{"formula": "trigonal Cu6 S3 Se1 Te2", "sg": "P3m1", "xc": "PET-OMat-S (machine-learned potential)", "remark": "without LO-TO splitting", "highest Γ-point phonon frequency [cm^-1]": 327}
{"formula": "B2NP", "sg": "R3m", "case": "+2% biaxial strain in the (0001) plane", "xc": "LDA", "remark": "without LO-TO splitting", "highest Γ-point phonon frequency [cm^-1]": 1019}